[DFT-HSE06] MgO (Fm-3m), N on O's site next to Ti on Mg's site, charge -1, spin 1, about C2 symmetry, nucleus: Mg with 1 N at 2.07 Å and 5 O at 2.13 to 2.15 Å, 2.93 Å from the atom with the most spin, mean of 2 alike (remark: the isotropic part lacks core polarization): smallest-magnitude principal value of the ²⁵Mg hyperfine tensor = -0.26 MHz, principal value of A(²⁵Mg) with the second-largest magnitude = -0.30 MHz, ²⁵Mg principal hyperfine coupling constant of largest magnitude = -0.74 MHz
[DFT-HSE06] wurtzite GaN (P63mc), Mg on Ga's site next to Mg on Ga's site, charge -1, spin 1/2, about Cs symmetry, nucleus: Mg with 4 N at 2.00 to 2.14 Å, part of the defect, 2.14 Å from the atom with the most spin (remark: the isotropic part lacks core polarization): smallest-magnitude principal value of the ²⁵Mg hyperfine tensor = 1.71 MHz, principal value of A(²⁵Mg) with the second-largest magnitude = 6.52 MHz, ²⁵Mg principal hyperfine coupling constant of largest magnitude = 6.54 MHz